Simulation summary

At the r²SCAN+D3(BJ) level, tetragonal tantalum ruthenium silicide TaRu3Si2 in P4/mmm (remark: doubtful: the average over energy may be far from the value at the Fermi level itself, and can even change the other way) shows a D(E) averaged from about 0.4 eV below to about 0.4 eV above EF of 0.496 states/eV per atom.